DFT results

crystal  symmetry  system  functional  remark  result
grattarolaite (Fe3PO7)  -  -  PBEsol+DMFT  not the ground state  maximum PM-phase persistent d-shell moment 4.712 μ_B; largest instantaneous d-shell magnetic moment 4.738 μ_B
Bi5SbS4Te5  P3m1  (0001) biaxial strain, ε∥ = +2%, ε⊥ = 0  rev-vdW-DF2  doubtful: the gap is so narrow that the bands may be crossed or inverted  computed lowest direct bandgap 0.144 eV